TiO2 in the rutile structure with Sb on 2 of the Ti sites and N on 2 of the O sites in 8 formula units, lowest-energy configuration found, relaxed at zero stress, space group Imm2, ideal rutile axes a ≤ b, single domain, clamped, 0 K by r2SCAN+rVV10 with PBEsol's Born charges and ε∞ (remark: this method missed its lab check; a very soft mode makes the permittivity uncertain along one axis; functionals disagree on whether it's polar; the cell is polar, so this may be a frozen ferroelectric's response; undoped rutile TiO2 comes out much too soft) => lowest eigenvalue of ε(0) 56.1, middle eigenvalue of the static dielectric tensor 91.3, static dielectric constant ε_s (largest principal component) 1170